Computed values

We ran DFT (PBEsol) on Hf3GaC (space group Cmcm) and found that its lowest optical phonon at the zone centre (negative if imaginary) is 87.98 cm⁻¹.

We ran revTPSS on Ir₂₁B₆Sn₂ (space group Fm3̄m, cubic) and found that its density of states within about 0.4 eV of the Fermi level is 0.665 states/eV per atom.

We ran DFT (r2SCAN) on Nb₄Co₃Ni₃Cu₂ (space group Pm, monoclinic) (keeping the Nb₄Co₃Ni₃Al₂ lattice) and found that its density of states within about 0.4 eV of the Fermi level is 1.204 states/eV per atom.

As measured, SnO2 (P42/mnm) has a band gap of 3.5 eV (n-type electrode). When rutile SnO₂ (space group P4₂/mnm, tetragonal) (keeping the ZrO₂ lattice) is calculated with DFT (PBEsol), the calculated smallest direct gap is 0.477 eV.

We ran MS0 on CaCo2Pb2 (space group I4/mmm) and found that its formation energy is 0.11 eV/atom.

When orthorhombic CsPbBr₃ (under uniaxial strain of -2.4% in the [010] direction) is calculated with MGGAC, the onset of strong absorption (10 per μm) is 4.564 eV, the reflectance at 589 nm is 10.66 %, the refractive index at 589 nm is 1.970, the extinction coefficient at 589 nm is 0.000, the refractive index at 193 nm is 1.872 and the extinction coefficient at 193 nm is 1.313.

When Sr2Ca2Sb2Se (space group I4/mmm) (at 1 GPa) is calculated with DFT (r2SCAN), the volume is 34.1 Å³/atom.

We ran hybrid DFT (HSE06) on Cs₃TiF₆ (space group I4/mmm, tetragonal) and found that its calculated band gap is 2.88 eV.

When C28H24N2O4Te4 (space group P-1) is calculated with HSE06+D3, the calculated band gap is 1.53 eV.

When ZrMo3Se6Te2 (space group P3m1) is calculated with MS-PBEl (remark: doubtful: it includes the strain energy of another functional's geometry), the formation energy is -0.48 eV/atom.

When Nb₂TaVGe₂ (space group Immm, orthorhombic) is calculated with hybrid DFT (HSE06), the volume is 16.1 Å³/atom.

When LiZrCoSi (space group F-43m) (on the lattice of LiZrIrSi) is calculated with hybrid DFT (HSE06), the bulk modulus is 88 GPa.

When Ti₃MoC₄ (space group I4/mmm, tetragonal) is calculated with PET-OMAD-S (machine-learned potential), the elastic constant C44 is 131.0 GPa, the Poisson's ratio (Hill average) is 0.248, the longitudinal speed of sound in a polycrystal is 8.975 km/s, the transverse speed of sound in a polycrystal is 5.198 km/s and the elastic Debye temperature is 799.8 K.

We ran PET-OMat-S (machine-learned potential) on Mn₂Ir₄TlAl (space group P4/mmm, tetragonal) (remark: not the ground state; without LO-TO splitting) and found that its highest zone-center phonon is 336 cm-1.

When KAg₃ZnC₆N₆ (space group P312, trigonal) is calculated with DFT (r2SCAN) (remark: doubtful: it relaxed to a cell whose proportions differ from the given one's by over 8%), the hole mass (harmonic mean over directions) is 0.847 m_e.

We ran hybrid DFT (HSE06) on antifluorite Mg₂C and found that its volume is 13.2 Å³/atom.

When Sc₃NbCo₄ (space group P4/mmm, tetragonal) is calculated with SevenNet-0 (machine-learned potential), the lowest optical phonon at the zone centre (negative if imaginary) is 54.47 cm⁻¹.

When SrHfO3 (space group Cmcm) (-2% uniaxial strain along [100]) is calculated with HSE06+BSE, the refractive index at 589 nm with excitons is 1.809.

When Ga3In4As4Sb3 (space group R3m) (at 2 GPa) is calculated with DFT (PBEsol), the volume is 27.4 Å³/atom.

When Cs₃SO₄Cl (space group P4̄3m, cubic) is calculated with hybrid DFT (HSE06), the density is 3.419 g/cm³, the mean distance to the nearest neighbour is 2.237 Å, the lattice constant a is 6.362 Å and the mean distance from the Cl site to its 6 nearest neighbours is 3.181 Å.

When Pt₄AuNi₅ (space group P4/mmm, tetragonal) (ferromagnetically ordered) is calculated with HISS, the density of states within about 0.4 eV of the Fermi level is 0.297 states/eV per atom, the spin polarisation near the Fermi level is -37.35 % and the largest spin moment on one atom is 1.357 μB.

When CdAl₂O₄ (space group Imma, orthorhombic) (biaxially strained by +4.5% in the (001) plane, cell otherwise fixed) is calculated with r2SCAN+SOC, the electron effective mass is 0.29 m_e.

We ran hybrid DFT (HSE06) on NiAgCu₅ (space group R3m, rhombohedral) and found that its density of states within about 0.2 eV of the Fermi level is 0.321 states/eV per atom.

We ran DFT (PBEsol) on SrCdGe2As4 (space group P1) and found that its volume is 25.0 Å³/atom.

When C₂₈H₁₀F₈S₄ (space group P2₁/c, monoclinic) is calculated with DFT (LDA), the calculated band gap is 1.66 eV.

When C₂H₄N₂S₂ (space group P2₁/c, monoclinic) (external pressure of 4 GPa) is calculated with DFT (LDA) (remark: doubtful), the electron effective mass is 1.95 m_e.

We ran hybrid DFT (HSE06) on PbSiGe₂ (space group Amm2, orthorhombic) (under uniaxial strain of +0.8% in the [100] direction) and found that its density of states within about 0.2 eV of the Fermi level is 0.036 states/eV per atom.

We ran PET-OMat-S (machine-learned potential) on Zr₂IrCo₃ (space group R3̄m, rhombohedral) and found that its lowest optical phonon at the zone centre (negative if imaginary) is 70.52 cm⁻¹.

When LiBGeO4 (space group I-4) (+1% biaxial strain in the (110) plane) is calculated with HSE06@PBE, the calculated smallest direct gap is 6.892 eV.

We ran PET-MAD-S 1.6 (machine-learned potential) on Rb2GeBr4 (space group I4/mmm) (on the lattice of Cs2GeBr4) and found that its elastic constant C44 is 5.34 GPa, its Poisson's ratio (Hill average) is 0.242, its longitudinal speed of sound in a polycrystal is 2.521 km/s, its transverse speed of sound in a polycrystal is 1.470 km/s and its elastic Debye temperature is 143.0 K.

When Cd5Mg2Te7 (space group R3m) is calculated with PET-OMat-S (machine-learned potential), the volume is 35.8 Å³/atom.

We ran DFT (PBEsol) on Sr₂CoPO₆ (space group Fm3̄m, cubic) and found that its formation energy is -2.20 eV/atom.